Task: estimate the DFT-r2SCAN result for Zr3CoAl3Si2 (P-62m).
Answer: average Bader volume of Zr 14.8 Å^3, average Bader volume of Co 24.5 Å^3, average Bader volume of Al 9.2 Å^3 and average Bader volume of Si 25.7 Å^3

Task: estimate the DFT-r2SCAN result for B2 YbRu.
Answer: average Bader volume of Yb 14.2 Å^3 and average Bader volume of Ru 22.8 Å^3

Task: estimate the DFT-r2SCAN result for Pd3InSn2 (P2_1/m).
Answer: average Bader volume of Pd 19.4 Å^3, average Bader volume of In 20.1 Å^3 and average Bader volume of Sn 19.8 Å^3

Q: What does DFT-r2SCAN give for ordered SrMg0.5Zn0.5Cu (Ibam)?
A: The average Bader volume of Sr is 23.7 Å^3, the average Bader volume of Mg is 8.8 Å^3, the average Bader volume of Cu is 36.0 Å^3 and the average Bader volume of Zn is 20.6 Å^3.

Task: estimate the DFT-r2SCAN result for Mg2Nb2O7 (C2/m).
Answer: average Bader volume of Mg 5.1 Å^3, average Bader volume of Nb 10.3 Å^3 and average Bader volume of O 16.8 Å^3

Task: estimate the DFT-r2SCAN result for CaScRh (P4/nmm).
Answer: average Bader volume of Ca 16.7 Å^3, average Bader volume of Sc 12.5 Å^3 and average Bader volume of Rh 41.7 Å^3

Task: estimate the r2SCAN+U result for Ba4FePu3O12 (P-1).
Answer: average Bader volume of Ba 23.5 Å^3, average Bader volume of Fe 8.4 Å^3, average Bader volume of Pu 14.9 Å^3 and average Bader volume of O 14.2 Å^3

Task: estimate the DFT-r2SCAN result for ordered V3Ga0.25Al0.75 (Pmmm).
Answer: average Bader volume of V 13.2 Å^3, average Bader volume of Ga 17.9 Å^3 and average Bader volume of Al 15.1 Å^3

Task: estimate the DFT-r2SCAN result for AgMnPtO6 (C2/c).
Answer: average Bader volume of Ag 13.9 Å^3, average Bader volume of Mn 6.5 Å^3, average Bader volume of Pt 11.6 Å^3 and average Bader volume of O 11.3 Å^3

Task: estimate the r2SCAN+U+rVV10 result for K2MoBr6 (I4/m).
Answer: average Bader volume of K 22.1 Å^3, average Bader volume of Mo 13.8 Å^3 and average Bader volume of Br 36.0 Å^3

Q: What does DFT-r2SCAN give for NbVRh6 (P4/mmm)?
A: The average Bader volume of Nb is 11.8 Å^3, the average Bader volume of V is 9.2 Å^3 and the average Bader volume of Rh is 15.1 Å^3.

Q: What does r2SCAN+rVV10 give for elpasolite Cs2NaTbCl6?
A: The average Bader volume of Cs is 38.7 Å^3, the average Bader volume of Na is 8.5 Å^3, the average Bader volume of Tb is 15.1 Å^3 and the average Bader volume of Cl is 33.6 Å^3.

Task: estimate the DFT-r2SCAN result for K2AgAl3F12 (R-3m).
Answer: average Bader volume of K 21.8 Å^3, average Bader volume of Ag 18.3 Å^3, average Bader volume of Al 3.0 Å^3 and average Bader volume of F 14.3 Å^3

Task: estimate the DFT-r2SCAN result for RuSbTe (Pmn2_1).
Answer: average Bader volume of Ru 18.3 Å^3, average Bader volume of Sb 23.7 Å^3 and average Bader volume of Te 25.8 Å^3

Task: estimate the DFT-r2SCAN result for La2CoGe3 (P6/mmm).
Answer: average Bader volume of La 22.8 Å^3, average Bader volume of Co 18.2 Å^3 and average Bader volume of Ge 23.4 Å^3

Q: What does DFT-r2SCAN give for alpha-potassium erbium tungstate?
A: The average Bader volume of K is 18.1 Å^3, the average Bader volume of Er is 12.4 Å^3, the average Bader volume of W is 9.1 Å^3 and the average Bader volume of O is 13.3 Å^3.

Q: What does r2SCAN+U give for BaNi(PO4)2 (P-3)?
A: The average Bader volume of Ba is 23.6 Å^3, the average Bader volume of Ni is 6.5 Å^3, the average Bader volume of P is 2.9 Å^3 and the average Bader volume of O is 13.9 Å^3.

Task: estimate the DFT-r2SCAN result for Ba2PdIn2 (C2/m).
Answer: average Bader volume of Ba 31.6 Å^3, average Bader volume of Pd 29.1 Å^3 and average Bader volume of In 37.0 Å^3

Task: estimate the r2SCAN+rVV10 result for C4H10N16O8 (P-1).
Answer: average Bader volume of C 5.2 Å^3, average Bader volume of H 2.7 Å^3, average Bader volume of O 14.8 Å^3 and average Bader volume of N 11.5 Å^3

Task: estimate the DFT-r2SCAN result for TaW4Ir5 (P4/mmm).
Answer: average Bader volume of Ta 12.8 Å^3, average Bader volume of W 13.1 Å^3 and average Bader volume of Ir 17.1 Å^3

Q: What does DFT-r2SCAN give for Zr3Rh (P4/mmm)?
A: The average Bader volume of Zr is 19.0 Å^3 and the average Bader volume of Rh is 23.3 Å^3.

Task: estimate the r2SCAN+rVV10 result for PbGa2UCl8 (P2/m).
Answer: average Bader volume of Pb 24.8 Å^3, average Bader volume of Ga 24.4 Å^3, average Bader volume of U 19.2 Å^3 and average Bader volume of Cl 32.8 Å^3

Q: What does r2SCAN+U give for quadruple perovskite YCu3Mn4O12?
A: The average Bader volume of Y is 11.4 Å^3, the average Bader volume of Cu is 9.4 Å^3, the average Bader volume of Mn is 6.7 Å^3 and the average Bader volume of O is 10.4 Å^3.

Q: What does DFT-r2SCAN give for HoSnGe (Cmcm)?
A: The average Bader volume of Ho is 17.3 Å^3, the average Bader volume of Sn is 27.5 Å^3 and the average Bader volume of Ge is 25.2 Å^3.